Ag5Cu4(010) surface (Fmmm, no. 69), 8.1-Å-thick slab
functional: r²SCAN+D4
remark: doubtful: it includes the strain energy of another functional's geometry
surface energy: 1.47 J/m²

In5N3P2(11-20) surface (R3m, no. 160), 5.6-Å-thick slab
functional: PBEsol
surface energy: 0.82 J/m²

InSn3Se4(110) surface (P4/mmm, no. 123), 5.9-Å-thick slab
functional: PBEsol
surface energy: 0.19 J/m²

K2OsBr6 (C2/m), (110) surface, 11.7 Å film
functional: r²SCAN
surface energy: 0.08 J/m²

Co5Pd3(11-20) surface (P3m1, no. 156), 6.5-Å-thick slab
functional: MACE-MPA-0 (machine-learned potential)
surface energy: 1.83 J/m²

MoPt5Cu4 (P4/mmm), (101) surface, 10.9 Å film
functional: HSE06
remark: doubtful: it includes the strain energy of another functional's geometry
surface energy: 2.01 J/m²

Ta7Fe6 (R-3m), (10-11) surface, 12.5 Å film
functional: MACE-MPA-0 (machine-learned potential)
surface energy: 2.73 J/m²

AuCu2In4 (C2/m), (100) surface, 3.6 Å film
functional: r²SCAN
surface energy: 0.89 J/m²

Ge2SeTe(11-20) surface (R3m, no. 160), 8.2-Å-thick slab
functional: HSE06
surface energy: 0.21 J/m²

FeAsSe(010) surface (P2_1/c, no. 14), 5.8-Å-thick slab
functional: r²SCAN+rVV10
surface energy: 1.37 J/m²

Sc4AuGa3 (P4/mmm), (110) surface, 4.7 Å film
functional: HSE06
remark: doubtful: it includes the strain energy of another functional's geometry
surface energy: 1.25 J/m²

Sc2RuZn4(100) surface (P4/nmm, no. 129), 6.7-Å-thick slab
functional: r²SCAN
surface energy: 1.53 J/m²